First-principles data

GGA-PBE predicts that ISTb (space group Pca21) has a cell volume per atom of 29.0 Å³/atom.
GGA-PBE predicts that Al2O5S2Zr2 (space group I4/mmm) has a cell volume per atom of 13.2 Å³/atom.